bare monoclinic ZrO2(-111), ordered monolayer of the phosphonic acid C12H24F3O3P (R-PO(OH)2 → RPO3H* + H*, R = 12,12,12-trifluorododecyl, H* on a surface anion), 2.25 molecules per nm², 1 per cell | rev-vdW-DF2 (remark: not checked against measurements; protons moved, so the layer isn't quite the equation's product) | reaction energy per molecule relative to the uncoated surface and gas-phase molecules (negative = favorable) -4.19 eV | grafting energy per unit area from the vapour onto the ungrafted surface (negative = favourable) -9.5 eV/nm²
bare wurtzite ZnO(101̄0), ordered monolayer of the amine C10H6F17N (R-NH2 → RNH2*, R = 1H,1H,2H,2H-perfluorodecyl), surface density 2.39 molecules per nm², 2 in each cell | BEEF-vdW on rev-vdW-DF2 geometries (remark: not checked against measurements) | reaction energy per molecule relative to the uncoated surface and gas-phase molecules (negative = favorable) -2.01 eV
Al(111) (clean surface), ordered monolayer of the sulfonic acid C12H26O3S (R-SO3H → RSO3* + ½ H2, R = dodecyl), surface density 4.15 molecules per nm², 2 in each cell | rev-vdW-DF2 (remark: not checked against measurements; a thicker slab binds a little more weakly) | reaction energy per molecule relative to the uncoated surface and gas-phase molecules (negative = favorable) -3.04 eV | grafting energy per unit area from the vapour onto the ungrafted surface (negative = favourable) -12.6 eV/nm²
pristine MgO(100), ordered monolayer of the amine C4H11N (R-NH2 → RNH2*, R = butyl), surface density 3.25 molecules per nm², 2 in each cell | optB88-vdW on rev-vdW-DF2 geometries (remark: not checked against measurements) | reaction energy per molecule relative to the uncoated surface and gas-phase molecules (negative = favorable) -1.12 eV
adsorbate-free rutile-type SnO₂(110), ordered monolayer of the thiol C10H5F17S (R-SH → RS* + H*, R = 1H,1H,2H,2H-perfluorodecyl, H* on a surface anion), surface density 2.33 molecules per nm², 1 in each cell | BEEF-vdW on rev-vdW-DF2 geometries (remark: not checked against measurements; sensitive to the slab's thickness) | reaction energy per molecule relative to the uncoated surface and gas-phase molecules (negative = favorable) -2.43 eV
pristine GaN(101̄0), ordered monolayer of the phosphonic acid C7H9O3P (R-PO(OH)2 → RPO3H* + H*, R = benzyl, H* on a surface anion), surface density 4.06 molecules per nm², 2 in each cell | rev-vdW-DF2 (remark: not checked against measurements; protons moved, so the layer isn't quite the equation's product) | reaction energy per molecule relative to the uncoated surface and gas-phase molecules (negative = favorable) -4.58 eV | grafting energy per unit area from the vapour onto the ungrafted surface (negative = favourable) -18.6 eV/nm²
Ag(111) (clean surface), ordered monolayer of the phosphonic acid C6H6F9O3P (R-PO(OH)2 → RPO3H* + ½ H2, R = 1H,1H,2H,2H-perfluorohexyl), surface density 3.47 molecules per nm², 1 in each cell | rev-vdW-DF2 (remark: not checked against measurements) | reaction energy per molecule relative to the uncoated surface and gas-phase molecules (negative = favorable) -1.45 eV | grafting energy per unit area from the vapour onto the ungrafted surface (negative = favourable) -5.0 eV/nm² | bare-surface work function Φ_0 4.81 eV
pristine RuAl(110), ordered monolayer of the phosphonic acid C11H26NO3P (R-PO(OH)2 → RPO3H* + ½ H2, R = 11-aminoundecyl), surface density 3.19 molecules per nm², 2 in each cell | rev-vdW-DF2 (remark: not checked against measurements; r2SCAN+rVV10's magnetism here may be an artefact) | reaction energy per molecule relative to the uncoated surface and gas-phase molecules (negative = favorable) -2.92 eV | grafting energy per unit area from the vapour onto the ungrafted surface (negative = favourable) -9.3 eV/nm² | bare-surface work function Φ_0 4.97 eV
4H-SiC(0001):OH, with a 1:1 ratio of OH to top-layer Si atoms, ordered monolayer of the silanetriol C6H8O3Si (O-H* + R-Si(OH)3 → O-Si(OH)2R* + H2O, R = phenyl), surface density 4.07 molecules per nm², 2 in each cell | rev-vdW-DF2 (remark: not checked against measurements; on the hexagonally stacked one of this polytype's two terraces; the silanes aren't cross-linked) | reaction energy per molecule relative to the uncoated surface and gas-phase molecules (negative = favorable) -0.34 eV | grafting energy per unit area from the vapour onto the ungrafted surface (negative = favourable) -1.4 eV/nm²
bare tetragonal SrTiO3(001), TiO2-ended, ordered monolayer of C6H6O (R-OH → RO* + H*, R = phenyl, H* on a surface anion), 3.3 molecules per nm², 1 per cell | BEEF-vdW on rev-vdW-DF2 geometries (remark: not checked against measurements) | reaction energy per molecule relative to the uncoated surface and gas-phase molecules (negative = favorable) -1.33 eV
Ni(111) (clean surface), ordered monolayer of the phosphonic acid C8H19O3P (R-PO(OH)2 → RPO3H* + ½ H2, R = octyl), surface density 3.85 molecules per nm², 1 in each cell | optB88-vdW on rev-vdW-DF2 geometries (remark: not checked against measurements) | reaction energy per molecule relative to the uncoated surface and gas-phase molecules (negative = favorable) -2.36 eV
Ir(111) (clean surface), ordered monolayer of the phosphonic acid C6H7O3P (R-PO(OH)2 → RPO3H* + ½ H2, R = phenyl), surface density 3.93 molecules per nm², 2 in each cell | BEEF-vdW on rev-vdW-DF2 geometries (remark: not checked against measurements; a thicker slab probably binds a little more strongly) | reaction energy per molecule relative to the uncoated surface and gas-phase molecules (negative = favorable) -1.14 eV
bare Au(111), ordered monolayer of the carboxylic acid C12H22O2 (R-COOH → RCOO* + ½ H2, R = undec-10-enyl), 3.92 molecules per nm², 2 per cell | rev-vdW-DF2 (remark: not checked against measurements; without the herringbone reconstruction) | reaction energy per molecule relative to the uncoated surface and gas-phase molecules (negative = favorable) -0.55 eV | grafting energy per unit area from the vapour onto the ungrafted surface (negative = favourable) -2.2 eV/nm² | bare-surface work function Φ_0 5.49 eV
adsorbate-free rutile-type TiO₂(110), ordered monolayer of the alcohol C8H18O (R-OH → RO* + H*, R = octyl, H* on a surface anion), surface density 3.49 molecules per nm², 2 in each cell | r²SCAN+rVV10 on rev-vdW-DF2 geometries (remark: not checked against measurements; sensitive to the slab's thickness; protons moved, so the layer isn't quite the equation's product) | reaction energy per molecule relative to the uncoated surface and gas-phase molecules (negative = favorable) -1.93 eV
pristine NiAl(110), ordered monolayer of the phosphonic acid C12H27O3P (R-PO(OH)2 → RPO3* + H2, R = dodecyl), surface density 3.46 molecules per nm², 2 in each cell | rev-vdW-DF2 (remark: not checked against measurements; the molecules pull a cation off the surface, and may etch it) | reaction energy per molecule relative to the uncoated surface and gas-phase molecules (negative = favorable) -3.76 eV | grafting energy per unit area from the vapour onto the ungrafted surface (negative = favourable) -13.0 eV/nm²
pristine TiC(100), ordered monolayer of the carboxylic acid C7H6O2 (R-COOH → RCOO* + ½ H2, R = phenyl), surface density 3.57 molecules per nm², 1 in each cell | BEEF-vdW on rev-vdW-DF2 geometries (remark: not checked against measurements) | reaction energy per molecule relative to the uncoated surface and gas-phase molecules (negative = favorable) -1.07 eV | bare-surface work function Φ_0 4.66 eV
Re(0001) (clean surface), ordered monolayer of the phosphonic acid C12H27O3P (R-PO(OH)2 → RPO3H* + ½ H2, R = dodecyl), surface density 3.81 molecules per nm², 1 in each cell | rev-vdW-DF2 (remark: not checked against measurements) | reaction energy per molecule relative to the uncoated surface and gas-phase molecules (negative = favorable) -3.17 eV | grafting energy per unit area from the vapour onto the ungrafted surface (negative = favourable) -12.1 eV/nm² | bare-surface work function Φ_0 5.27 eV
bare rutile GeO2(110), ordered monolayer of the carboxylic acid C19H38O2 (R-COOH → RCOO* + H*, R = octadecyl, H* on a surface anion), 3.74 molecules per nm², 2 per cell | r²SCAN+rVV10 on rev-vdW-DF2 geometries (remark: not checked against measurements; sensitive to the slab's thickness) | reaction energy per molecule relative to the uncoated surface and gas-phase molecules (negative = favorable) -3.71 eV
Ti(0001) (clean surface), ordered monolayer of the amine C18H39N (R-NH2 → RNH2*, R = octadecyl), surface density 3.85 molecules per nm², 2 in each cell | rev-vdW-DF2 (remark: not checked against measurements; r2SCAN+rVV10's magnetism here may be an artefact; without spin, though the layer may be magnetic) | reaction energy per molecule relative to the uncoated surface and gas-phase molecules (negative = favorable) -2.60 eV | grafting energy per unit area from the vapour onto the ungrafted surface (negative = favourable) -10.0 eV/nm²
Cu(110) (clean surface), ordered monolayer of the thiol C8H18S (R-SH → RS* + ½ H2, R = octyl), surface density 5.58 molecules per nm², 1 in each cell | r²SCAN+rVV10 on rev-vdW-DF2 geometries (remark: not checked against measurements; without the metal adatoms that real thiolates bind; a thicker slab binds a little more weakly) | reaction energy per molecule relative to the uncoated surface and gas-phase molecules (negative = favorable) -2.33 eV
bare W(110), ordered monolayer of the alcohol C10H5F17O (R-OH → RO* + ½ H2, R = 1H,1H,2H,2H-perfluorodecyl), 2.83 molecules per nm², 1 per cell | BEEF-vdW on rev-vdW-DF2 geometries (remark: not checked against measurements) | reaction energy per molecule relative to the uncoated surface and gas-phase molecules (negative = favorable) -2.16 eV | bare-surface work function Φ_0 5.07 eV
adsorbate-free monoclinic HfO₂(001) surface, ordered monolayer of the alcohol C10H5F17O (R-OH → RO* + H*, R = 1H,1H,2H,2H-perfluorodecyl, H* on a surface anion), surface density 1.9 molecules per nm², 1 in each cell | BEEF-vdW on rev-vdW-DF2 geometries (remark: not checked against measurements; the surface may rebuild to a lower form; the reference surface relaxed to a lower form) | reaction energy per molecule relative to the uncoated surface and gas-phase molecules (negative = favorable) -2.84 eV
hydroxyl-covered (0001) plane of α-phase Al₂O₃ with 15.3 × 10¹⁴ bridging OH groups per cm², ordered monolayer of the aminosilane C15H35NOSi (O-H* + R-SiMe2(NMe2) → O-SiMe2R* + HNMe2, R = 11-hydroxyundecyl), surface density 3.41 molecules per nm², 2 in each cell | rev-vdW-DF2 (remark: not checked against measurements) | reaction energy per molecule relative to the uncoated surface and gas-phase molecules (negative = favorable) -0.24 eV | grafting energy per unit area from the vapour onto the ungrafted surface (negative = favourable) -0.8 eV/nm²
Pt(111) (clean surface), ordered monolayer of the carboxylic acid C11H5F17O2 (R-COOH → RCOO* + ½ H2, R = 1H,1H,2H,2H-perfluorodecyl), surface density 3 molecules per nm², 1 in each cell | optB88-vdW on rev-vdW-DF2 geometries (remark: not checked against measurements) | reaction energy per molecule relative to the uncoated surface and gas-phase molecules (negative = favorable) -1.47 eV
Ru(101̄0) (clean surface), ordered monolayer of the amine C4H11N (R-NH2 → RNH2*, R = butyl), surface density 4.36 molecules per nm², 1 in each cell | optB88-vdW on rev-vdW-DF2 geometries (remark: not checked against measurements) | reaction energy per molecule relative to the uncoated surface and gas-phase molecules (negative = favorable) -1.62 eV
adsorbate-free β-phase Ga₂O₃(010), ordered monolayer of the thiol C12H26S (R-SH → RS* + H*, R = dodecyl, H* on a surface anion), surface density 4.37 molecules per nm², 3 in each cell | r²SCAN+rVV10 on rev-vdW-DF2 geometries (remark: not checked against measurements; the uncoated surface has a lower, rebuilt form; includes a rearrangement of the surface) | reaction energy per molecule relative to the uncoated surface and gas-phase molecules (negative = favorable) -3.11 eV
Pd(111) (clean surface), ordered monolayer of the carboxylic acid C19H38O2 (R-COOH → RCOO* + ½ H2, R = octadecyl), surface density 4.36 molecules per nm², 2 in each cell | r²SCAN+rVV10 on rev-vdW-DF2 geometries (remark: not checked against measurements; r2SCAN+rVV10's magnetism here may be an artefact) | reaction energy per molecule relative to the uncoated surface and gas-phase molecules (negative = favorable) -1.98 eV | bare-surface work function Φ_0 5.34 eV
pristine TiN(100), ordered monolayer of the thiol C11H25NS (R-SH → RS* + ½ H2, R = 11-aminoundecyl), surface density 3.74 molecules per nm², 1 in each cell | BEEF-vdW on rev-vdW-DF2 geometries (remark: not checked against measurements) | reaction energy per molecule relative to the uncoated surface and gas-phase molecules (negative = favorable) -1.34 eV | bare-surface work function Φ_0 3.15 eV
Co(0001) (clean surface), ordered monolayer of the alkyne C8H6 (R-C≡CH → RCC* + ½ H2, R = phenyl), surface density 4.76 molecules per nm², 2 in each cell | optB88-vdW on rev-vdW-DF2 geometries (remark: not checked against measurements) | reaction energy per molecule relative to the uncoated surface and gas-phase molecules (negative = favorable) -2.34 eV
Ta(110) (clean surface), ordered monolayer of the alcohol C12H26O (R-OH → RO* + ½ H2, R = dodecyl), surface density 4.35 molecules per nm², 1 in each cell | r²SCAN+rVV10 on rev-vdW-DF2 geometries (remark: not checked against measurements) | reaction energy per molecule relative to the uncoated surface and gas-phase molecules (negative = favorable) -3.32 eV | bare-surface work function Φ_0 5.01 eV
Ta-terminated (0001) face of θ-TaN, ordered monolayer of the phosphonic acid C4H11O3P (R-PO(OH)2 → RPO3H* + ½ H2, R = butyl), surface density 3.84 molecules per nm², 2 in each cell | r²SCAN+rVV10 on rev-vdW-DF2 geometries (remark: not checked against measurements; the uncoated surface has a lower, rebuilt form; a head's P has sunk onto the metal, so it's no plain phosphonate; a proton has passed between the heads, so the equation gives their average form) | reaction energy per molecule relative to the uncoated surface and gas-phase molecules (negative = favorable) -3.68 eV
pristine (0001) surface of hexagonal La₂O₃, ordered monolayer of the phosphonic acid C6H7O3P (R-PO(OH)2 → RPO3H* + H*, R = phenyl, H* on a surface anion), surface density 3.74 molecules per nm², 2 in each cell | rev-vdW-DF2 (remark: not checked against measurements; protons moved, so the layer isn't quite the equation's product; includes a rearrangement of the surface) | reaction energy per molecule relative to the uncoated surface and gas-phase molecules (negative = favorable) -3.80 eV | grafting energy per unit area from the vapour onto the ungrafted surface (negative = favourable) -14.2 eV/nm²